Simulation summary

Ba3InGe in Fmmm by r2SCAN → absolute value of eQV_zz/h at the germanium nucleus 56.8 MHz, frequency of the uppermost Ge NQR line 9.46 MHz